First-principles data

Compound  Space group  Case  Theory  Remark  Total energy minus that of the R3m configuration in which 40% of pairs are unlike [meV atom⁻¹]
MgCd₂ZnTe₄  R3m, #160  R3m order with 20% unlike pairs  GAM  doubtful: it includes the strain energy of another functional's geometry  1.123